DFT results

Ir [Fm-3m], interstitial S, most stable site, S next to 6 Ir, S taken from S2 gas by RPBE on rescaled r²SCAN geometries (remark: not checked against measurements; the small cell strains the interstitial, raising its energy) -> solution energy E$_{sol}$ excluding zero-point energy 4.33 eV, energy of solution corrected for zero-point vibrations using r2SCAN frequencies 4.40 eV
MeNH2 adsorbed on Si(100)-(2×1), with one OH and one H on each dimer, and every OH on the same side of the row, adsorbed without dissociation, 0.85/nm² by CCSD(T)-corrected RPA+rSE//r²SCAN+rVV10 (remark: not checked against measurements) -> ΔE$_{ads}$ (negative means binding) -0.74 eV
amorphous SiO$_{2}$ surface at a coverage of 4.1 Si-CH$_{3}$ groups per nm², O atom (in C3H6O2; bonded to H and C; donating an H bond to O) of reacted EtCOOH (turned into C4H9O2 (with CH3 from the slab, on Si)), coverage 0.69 × 10¹⁴ cm⁻² by HSE06 ΔSCF on r²SCAN+rVV10 geometries (remark: not checked against measurements; one small patch, and a learned potential made the glass; other products may be lower) -> core-level O 1s binding-energy shift (relative to O bonded to H and C in gaseous EtCOOH) -2.12 eV
surface reaction Al(CH$_{3}$)$_{3}$Br(ads) + MoO$_{2}$Br(ads) → Al(CH$_{3}$)$_{2}$Br(ads) + MoO$_{2}$(CH$_{3}$)Br(ads) on Mo(111) by rev-vdW-DF2 (remark: this method puts whole depositions too far uphill) -> ΔE$_{rxn}$ (species adsorbed separately) -1.45 eV
monoclinic InGaZnO$_{4}$ (indium gallium zinc oxide) [P2/m], gallium–oxygen divacancy, cation-ordered cell, O site with 2 Ga + 2 Zn neighbours and average bond length 1.99 Å, M = 1 μB at charge 0, M = 0 μB at charge -1 by HSE (remark: such energies were too low in their lab check) -> classical (Franck-Condon) emission energy for radiative electron capture at charge 0 0.69 eV, Franck-Condon photoionization energy for electron release from charge -1 2.68 eV, vertical photoluminescence energy for hole capture at charge -1 0.34 eV, vertical optical ionization energy, hole to the valence band, initial charge state 0 2.33 eV
a-Ta$_{2}$O$_{5}$ (4.7 OH/nm²), reaction O-H* + MoO2(acac)2 → O-MoO(OH)(acac)2* (MoO2(acac)2 = bis(acetylacetonato)dioxomolybdenum), A = 1.27 nm² per cell by r²SCAN+rVV10 (remark: one patch of a glass that a learned potential made; the slab has a lower form) -> partial charge of the reacting H atom at the transition state from Bader analysis 0.64 e, partial charge of the reacting Mo atom at the transition state from Bader analysis 2.80 e
surface step TiF$_{4}$* + Al* ⟶ TiF$_{3}$* + AlF* on Al$_{3}$Ti(110) terminated by Al by rev-vdW-DF2 (remark: this method missed its lab check; the saddle is only one stage's, and another may be higher; DFT didn't follow the whole path) -> E$_{a}$ relative to separately adsorbed reactants 0.89 eV
hydroxylated m-HfO$_{2}$(-111) with 2.3 terminal and 2.3 bridging OH groups per nm², band of the C-F stretch of CF bonded to C and two F (mixed with the skeletal bend at C bonded to C and three F; one mode per cell) at the reacting site after the step OH* + CF3COOH → O2CCF3* + H2O, in-plane cell area of 1.3 nm² by rev-vdW-DF2 (remark: the product may have lower forms) -> average length of the stretching bonds 1.348 Å
HCl-dosed m-ZrO$_{2}$(-111), initially clean, at an uptake of 1.5 HCl nm⁻², surface area of 1.33 nm² per cell by RPBE//r²SCAN+rVV10 -> change in vacuum level on surface modification, aligned to the potential in the slab interior 0.18 eV
vacancy on the Mo sublattice paired with a neighbouring H adatom in free-standing monolayer 2H-MoSe$_{2}$ by HSE (remark: not checked against measurements) -> association energy (neutral pair from neutral constituents, positive means attraction) 2.11 eV
gaseous YCl2(NCO)⁺, doublet, cation of: dichloro(isocyanato)yttrium by ωB97X-D3(BJ) -> ZPE 0.395 eV, smallest harmonic wavenumber 45 cm-1, ω$_{max}$ (harmonic) 2208 cm-1
aqueous Si(OSiH$_{3}$)$_{2}$Cl-OSiH$_{3}$ + F⁻ reaction (Si–O cleavage, SiO$_{2}$ cluster model), plus 3 explicit H2O, etchant conc. 1 M, proceeding associatively by LC-ωPBE-D3(BJ)/SMD//B3LYP-D4 (remark: this method missed its lab check; a lower path may exist) -> Gibbs free energy barrier at 25 °C (largest rise from the reactants or any preceding minimum) 98.3 kJ mol⁻¹, log₁₀(k$_{TST}$/s⁻¹) per bond (25 °C, [etchant] = 1 M) -4.4
cubic Ag (metallic silver) [Fm-3m], substrate-free layer, 1.9 nm thick, parallel to the (111) plane, d = 8 ML, current parallel to [1-21], T = 300 K by r²SCAN (remark: not checked against measurements) -> ballistic conductance per unit width at E − E$_{F}$ = -0.2 eV 20.4 G₀/nm, ballistic conductance per unit width at E − E$_{F}$ = -0.1 eV 20.6 G₀/nm, ballistic conductance per unit width at E − E$_{F}$ = +0.1 eV 21.0 G₀/nm, ballistic conductance per unit width at E − E$_{F}$ = +0.2 eV 21.3 G₀/nm
clean Ru(0001), Cl atom (bonded to Si, and to Ru of the surface) of intact adsorbed SiCl2, coverage 0.99 × 10¹⁴ cm⁻² by PBEsol ΔSCF on r²SCAN+rVV10 geometries (remark: not checked against measurements; at best metastable, as a reacted form is lower) -> Cl 2p3/2 binding energy plus the adsorbate-free surface's work function minus the 2p3/2 binding energy of Cl bonded to Si in gaseous SiCl$_{2}$ -2.22 eV
gas-phase electron-impact dissociative ionization WF$_{5}$Cl + e⁻ → Cl⁺ + WF$_{5}$ + 2e⁻ by PBE0-D3(BJ)//ωB97X-D3(BJ) (remark: not checked against measurements) -> thermodynamic threshold (T = 0 K) 16.26 eV
dissociation of Ta(NH$_{2}$)F$_{5}$* into Ta(NH$_{2}$)F$_{4}$* and F* on N-terminated ε-TaN(10-11) by optB88-vdW//rev-vdW-DF2 (remark: this method puts whole depositions too far uphill; a bond is so stretched that an adsorbate may be little more than its pieces) -> ΔE$_{rxn}$ (species adsorbed separately) -1.56 eV